[rev-vdW-DF2] CH3C(C)OH on Ir(111): d_min(C–Ir), adsorbate C to surface Ir = 2.01 Å, longest carbon-carbon bond length in the adsorbate = 1.49 Å, r(C–H) within the adsorbate = 1.10 Å, r(C–O) within the adsorbate = 1.33 Å, r(O–H) within the adsorbate = 0.99 Å